First-principles data

r²SCAN+rVV10 gives Rb(NH3)2Br [C2/c] a mean Bader atomic volume of rubidium of 28.1 Å³, a mean Bader atomic volume of nitrogen of 19.6 Å³, a mean Bader atomic volume of hydrogen of 4.1 Å³ and a mean Bader atomic volume of bromine of 40.0 Å³. r²SCAN predicts that BaLa3Ru [Pmmm] has a σ_abs/V for a small spherical nanoparticle in water at λ = 400–700 nm of 19 μm²/μm³ and a σ_abs/V for a small spherical nanoparticle in water at λ = 700–1350 nm of 6.6 μm²/μm³. r²SCAN gives Y2ScAlN [P4/mmm] a mean Bader atomic volume of yttrium of 16.7 Å³, a mean Bader atomic volume of scandium of 13.2 Å³, a mean Bader atomic volume of aluminum of 38.9 Å³ and a mean Bader atomic volume of nitrogen of 15.3 Å³. r²SCAN+rVV10 gives BaCdSbF [P4/nmm] a number of electrons in occupied 5p states per Ba atom of 6.0, a VBM-referenced center of mass of the occupied Ba 5p partial DOS of -13.49 eV, a number of electrons in occupied 4d states per Cd atom of 10, a VBM-referenced center of mass of the occupied Cd 4d partial DOS of -9.09 eV, a number of electrons in occupied 5s states per Sb atom of 1.8 and a VBM-referenced center of mass of the occupied Sb 5s partial DOS of -9.04 eV. r²SCAN predicts that WAs2 [Cmc2_1] has a number of electrons in occupied 5d states per W atom of 5.2, an EF-referenced center of mass of the occupied W 5d partial DOS of -2.99 eV, a number of electrons in occupied 4s states per As atom of 1.6, an EF-referenced center of mass of the occupied As 4s partial DOS of -11.88 eV, a number of electrons in occupied 4p states per As atom of 3.4 and an EF-referenced center of mass of the occupied As 4p partial DOS of -4.42 eV. r²SCAN predicts that V3Mn2Al [P4mm] has a number of electrons in occupied 3d states per V atom of 4.0, an EF-referenced center of mass of the occupied V 3d partial DOS of -1.59 eV, a number of electrons in occupied 3d states per Mn atom of 5.8, an EF-referenced center of mass of the occupied Mn 3d partial DOS of -2.36 eV, a number of electrons in occupied 3p states per Al atom of 2.6 and an EF-referenced center of mass of the occupied Al 3p partial DOS of -3.29 eV. r²SCAN gives Sc6C2PSe3 [C2/m] an intraband plasma frequency of 2.91 eV, a Fermi-surface rms average of vF of 5.34 ×10⁵ m/s, a ρ0λ product of 31.8 ×10⁻¹⁶ Ω m², a minimum plasma energy ħω_p of 2.33 eV, an ωp,max of 3.39 eV and a product of bulk resistivity and mean free path (ρ0λ) along the optimal axis of 24.6 ×10⁻¹⁶ Ω m². r²SCAN predicts that Y2MgInC [P4/mmm] has an enthalpy of formation of -0.46 eV per atom. r²SCAN+rVV10 gives orthorhombic NaOH an in-plane electron effective mass of 0.48 m0, an electron DOS effective mass of 0.50 m0, a 300 K effective density of conduction-band states NC of 9e+18 per cm³, an effective mass of holes of 2.2 m0, an effective mass of holes within the layers of 1.6 m0 and a m*_DOS,h of 5.4 m0. r²SCAN+rVV10 predicts that K3PuP2S8 [P2_1/c] has a closest P–S contact distance of 2.00 angstrom, a closest Pu–S contact distance of 2.87 angstrom and a closest K–S contact distance of 3.09 angstrom. r²SCAN gives Zr3GaCN [P-3m1] a color coordinate L* of 78, a redness (a*) of -4, a CIE b* of 4 and a C* of 5. HSE06 gives TlCu2SnBr8 [P-1] a maximum absolute local magnetic moment on Cu (atomic-sphere integration) of 0.30 μB. r²SCAN+U+rVV10 shifted to the HSE06 gap gives RbBa2Cr2Cl11 [I4/mmm] a n(E ⊥ c) at 589 nm of 1.84 and a refractive index along the c axis at 589 nm of 1.85. r²SCAN gives Ca3Mg2Ga4 [C2/m] a shortest Ga–Ga distance of 2.59 angstrom, a closest Mg–Ga contact distance of 2.71 angstrom and a closest Ca–Ga contact distance of 3.09 angstrom. r²SCAN+U predicts that Na2PbCoO4 [I-4] has an electron effective mass m* of 0.29 m0. r²SCAN+U gives CaV(CO3)2 [R-3] a closest C–O contact distance of 1.29 angstrom, a closest V–O contact distance of 2.15 angstrom and a closest Ca–O contact distance of 2.37 angstrom.